crystal  space group  system  functional  remark  result
(10-10) surface of GaN, capped with one OH per top-layer Ga and one H per top-layer N, after uptake of 1.0 HCl per nm²  -  surface unit cell of 0.99 nm²  r2SCAN+rVV10  a rebuilt layer, which a real surface needn't reach  VBM of the upper half of the slab vs. vacuum -6.36 eV; lowest unoccupied eigenvalue of the upper half of the slab, aligned to the vacuum level -3.68 eV
AlH(CH3)2 adsorbed on the Al-terminated RuAl(100) surface pre-covered by 13.0 F nm⁻²  -  1.07 nm² surface supercell  optB88-vdW//rev-vdW-DF2  the same calculation in rev-vdW-DF2 missed its lab check on clean surfaces; the surface itself rearranges; it binds differently on the clean surface  change in adsorption energy relative to the clean surface (positive = weaker binding) 0.17 eV
the gas-phase silylation MoO2I2 + SiHCl3 → MoO2(SiCl3)I + HI  -  -  PBE0-D3(BJ)//ωB97X-D3(BJ)  not checked against measurements; a species has a lower, rearranged form  H(products) − H(reactants) at 298 K 113.6 kJ/mol
amorphous oxide of In and Ga in the atomic ratio 1:2  -  O atom (bonded to 1 In and 2 Ga; 3.32 Å from the defect) at interstitial H (charge +1; as a hydroxyl; nearest metals Ga at 2.3 Å, Ga at 2.5 Å, Ga at 2.6 Å, In at 2.8 Å and In at 2.9 Å)  HSE06 on r2SCAN geometries  such values missed their lab check; a learned potential made the glass  nuclear quadrupole coupling constant C_Q of ¹⁷O 6.17 MHz
HfZrO4  Pc  Sr on Hf's site next to W on Hf's site, polar orthorhombic phase, Hf and Zr in alternate (001) planes, charge 0, atom: W with 7 O at 1.79 to 2.24 Å, part of the defect  PBEsol ΔSCF on r2SCAN geometries  such values missed their lab check, which had only other elements  ΔEB(W 4f) relative to W_Hf (q = +2) -0.32 eV
bixbyite scandium sesquioxide  -  Pb incorporated on the Sc sublattice, Wyckoff 8a site, 6-fold coordinated by O, mean neighbour distance 2.12 Å  r2SCAN with HSE06 band edges  such peaks were too low in GaN; this method missed its lab check on levels  PL peak position for radiative electron capture by the 0 charge state 2.03 eV
gaseous SrBr  -  name: strontium monobromide  binary-encounter-Bethe (BEB) theory on G0W0 levels//ωB97X-D3(BJ)  not checked against measurements  total cross section for ionization by electron impact at 8 eV 1.39 Å²; total cross section for ionization by electron impact at 10 eV 2.47 Å²; total cross section for ionization by electron impact at 12 eV 4.21 Å²; total cross section for ionization by electron impact at 15 eV 6.31 Å²; total cross section for ionization by electron impact at 20 eV 8.44 Å²; total cross section for ionization by electron impact at 30 eV 10.2 Å²
Ru  P63/mmc  ordered alloy with As on 1 of 16 Ru sites, neutral Ru15As cell of symmetry P-6m2, in tension along [0001], other stresses relaxed  r²SCAN  run without spin, though a magnetic state lies lower at the highest stress  elastic strain energy per atom under a tensile strain of 11.1% 189.8 meV atom⁻¹; elastic strain energy per atom under a tensile strain of 12.5% 227.4 meV atom⁻¹; elastic strain energy per atom under a tensile strain of 15% 291.4 meV atom⁻¹
reaction Co(cyclo[C(CHCH3)CHCHCHCH])(EtCp)* → Co(EtCp)* + cyclo[C(CHCH3)CHCHCHCH]* on Co/Si-terminated CoSi2(110)  -  -  harmonic transition-state theory on rev-vdW-DF2  this method missed its lab check on barriers  log10(kf/s⁻¹) at 200 °C 7.5; log10(kf/s⁻¹) at 300 °C 8.6; log10(kf/s⁻¹) at 400 °C 9.4; log10 of the reverse rate coefficient in s⁻¹ per surface site at 300 °C, for unit coverages of the reacting species -8.3
CaMgSi2O6 in non-crystalline form  -  reaction Mg-O + HF → Mg-F + H-O of one molecule with one Mg-O bond, at one 1.9 Å bond selected for a low transition-state energy, attacked Mg coordinated by 4 O, leaving O by 1 Si and 1 Mg, Mg–O–Si angle 141°  r2SCAN+rVV10  this method missed its lab check on reaction energies; a learned potential made the glass; other bonds change too; the search is unsure in glasses with a metal; the molecule falls apart with no barrier; the attacked bond doesn't fully break  ΔE_rxn (vs. free molecule + empty glass, negative = favourable) -1.25 eV
hydroxylated α-cristobalite SiO2(101) (single silanols, 4.9 OH/nm²)  -  O atom (in C8H23OSb2Si2; bonded to C and Sb; accepting an H bond from O) of the adsorbed product of the step O-Sb(OEt)2* + Sb(SiMe3)3 → O-Sb(OEt)(Sb(SiMe3)2)* + SiMe3(OEt) (earlier: Sb(OEt)3 binds at O-H and loses OEt as EtOH), coverage = 0.61/nm2  PBEsol ΔSCF on r2SCAN+rVV10 geometries  its lab check passed, but had no case like this; the product may have lower forms; less sure, as electrons probably drifted into a level that the hole pulls down  O 1s BE (vs. E_vac of the adsorbate-free surface, one-point calibration to experiment) 537.25 eV; XPS chemical shift of O 1s from the substrate component -0.69 eV
disilicon dinitride oxide  -  silicon recoil atom, sinoite-type, a > b > c, 3 N + 1 O coordinated site, 200 atoms, T = 0 K, recoil ~3° off a bond line and tilted toward that bonded atom, 3° off the closest bond, 97° to the c axis, passing 0.1 Å from the O atom 1.6 Å ahead  r2SCAN molecular dynamics  this method missed its lab check in oxides; from the kinematics of one head-on collision with a free atom  threshold H ion energy for any lasting displacement damage 232 eV; threshold He ion energy for any lasting displacement damage 71.2 eV; threshold B ion energy for any lasting displacement damage 38.7 eV; threshold F ion energy for any lasting displacement damage 32.3 eV; threshold Ar ion energy for any lasting displacement damage 32.1 eV; threshold As ion energy for any lasting displacement damage 39.2 eV
reaction WF6(g) + 3/2 SiH4(g) → W(s) + 3/2 SiF4(g) + 3 H2(g)  -  -  CCSD(T) with measured sublimation enthalpies  -  change in enthalpy on reaction, ΔH, at 298 K -6.48 eV
(110)-oriented InP with a clean surface  -  etch step *InCl + HCl(g) → *InCl-Cl + H (on 1 P), where Cl is shared with In (HCl splitting its H-Cl bond; once the site has reacted with 1 HCl), surface unit cell of 1.47 nm²  HSE06-D3(BJ)//r2SCAN+rVV10  not checked against measurements  initial-state adsorption energy E_ads (negative values indicate binding) -0.78 eV
a-InGaZnO (In:Ga:Zn = 1:1:2)  -  O atom (bonded to 2 In and 1 Ga; 2.69 Å from the defect) at an O vacancy holding one H (charge +1; as H on metal; the missing O was bonded to 2 In and 2 Zn; nearest metals Zn at 1.7 Å, In at 2.2 Å, In at 2.5 Å, Zn at 2.7 Å and Ga at 3.2 Å)  r²SCAN  such values missed their lab check; a learned potential made the glass  nuclear quadrupole coupling constant C_Q of ¹⁷O 4.84 MHz; EFG tensor asymmetry 0.39
aqueous oxidation of the Si-H bond of SiH-H on an edge of a ten-atom cage cut from silicon and capped with H, as on a (100) face (a cluster model of silicon) by H2O2 with F⁻  -  3 extra waters included explicitly, relative to the preassociated etchant at 1 M, multistep oxidation path  B3LYP-D4/C-PCM  this method missed its lab check  Gibbs energy change at 25 °C on going from the structure at the foot of the ωB97M-V barrier to the one at its top 118.3 kJ/mol